With r2SCAN+rVV10, we obtain for a free-standing ZrO2 slab (parent phase: tetragonal P42/nmc, orientation: (110), cation layers: 2) (indices referred to a 3.6 × 3.6 × 5.2 Å cell, in-plane lattice parameters optimized, as-cut areas used, clean surfaces, symmetry-constrained) (remark: not checked against measurements; the film left that phase as it relaxed, and what it became depends on the search; the k-mesh can miss a band edge) an ionisation energy (mean of both faces) of 6.12 eV, an electron affinity (mean of both faces) of 4.00 eV and a calculated band gap (counting any surface states) of 2.13 eV.
Calculations on the band of the antisymmetric deformation of CH3 bonded to Si (4 modes per cell) at the reacting site after the step O-H* + SiMe3Cl → O-SiMe2Cl* + CH4 on SiO2(101) (α-cristobalite, 4.9 single silanols/nm²) (cell area 1.6 nm²) with rev-vdW-DF2 (remark: not checked against measurements; the product may have lower forms) yield an infrared intensity (per cell, field normal to the surface) of 8.4 km/mol.
With r2SCAN+rVV10, we obtain for Er-substituted m-phase Hf0.5Zr0.5O2 (P21/c) with an Er cation fraction of 6.25% and a compensating O-vacancy fraction of 1.56% (+2% biaxial strain relative to the polar phase's (111) plane, lowest-energy orientation for this phase, one Hf15Zr15Er2O63 SQS cell) an effective coordination number of O of 3.4 and a mean bond length of O of 2.130 Å.
Calculations on gaseous MeCHO (name: acetaldehyde) with ωB97M-V//ωB97X-D3(BJ) yield a O 2p share of the orbital emptied by vertical ionization of 72 %, a H 1s share of the orbital emptied by vertical ionization of 13 %, a C 2p share of the orbital emptied by vertical ionization of 12 % and a root-mean-square radius of the orbital emptied by vertical ionization of 1.3 Å.